Calculated properties

Crystal	Space group	Case	Theory	Remark	Result	experiment
AgInBi	Imm2	(100) surface, 8.0 Å film	RPBE	doubtful: it includes the strain energy of another functional's geometry	surface energy 0.2 J/m²	-
Co$_4$NiPt$_2$Cu$_5$	Pmm2, no. 25	-	DFT (PBE)	-	density 11.27 g/cm³; mean distance to the nearest neighbour 2.522 Å; lattice constant a 2.624 Å; lattice constant b 4.244 Å; lattice constant c 13.27 Å; mean distance from Ni to its 12 nearest neighbours 2.603 Å	-
SnMoS$_2$Se$_2$	P3m1, no. 156	neutral missing Mo atom (VMo) (site 2 of 2), 36-atom host supercell	DFT-LDA	-	density of states within about 0.4 eV of the Fermi level 0.375 states/eV per atom	-
Ga$_3$Al$_2$As$_5$(100) surface	Imm2, no. 44	t$_{film}$ = 4.1 Å	PBE0@PBE	-	electron affinity 3.1 eV	-
Sn$_3$SiGe$_4$	P$\bar{4}$3m, no. 215	-	r2SCAN meta-GGA	-	transverse speed of sound in a polycrystal 2.791 km/s; elastic Debye temperature 307.7 K	-
InAl5Sb6	P2	Hg substituting for Al (site 3 of 3), 1 in 10	PBEsol+D3	doubtful: it includes the strain energy of another functional's geometry	substitution energy 0.8 eV	-
r-BN	R3m	sheet, 4 layers	vdW-DF2	-	mean electron mass 0.52 electron masses	-
Sn	Fm-3m	(111) surface, 16.4 Å film	DFT-LDA	doubtful: it includes the strain energy of another functional's geometry	surface energy 0.5 J/m²	Sn (I41/amd): mean surface energy 0.673 J/m² (at melting point, in vacuum, zero creep)